At the PBEsol on HSE06 geometries level, a defect pair of a Si vacancy and a substitutional In impurity in c-Si (charge 0, spin 1/2, about C2h symmetry, nucleus: In with 6 Si at 2.85 to 2.87 Å, part of the defect, 2.85 Å from the atom with the most spin) (remark: sensitive to the k-mesh) shows a net spin within the atom's Voronoi cell of 0.011 electrons.